- clean (110) surface of molybdenum, surface Mo atom (bonded to 10 Mo, and to Se of the adsorbate; level with the adsorbate-free surface's top heavy atom; one of 3 alike) beside reacted H2Se (split into Se (on Mo) and 2 × H (on Mo)), areal coverage of 0.89 per square nanometer: PBEsol ΔSCF on r²SCAN+rVV10 geometries (remark: its lab check passed, but had no case like this; other products may be lower) Mo 3d5/2 binding energy (referenced to the Fermi level, calibrated to one measured line) 227.75 eV, Mo 3d5/2 BE shift from the substrate signal -0.14 eV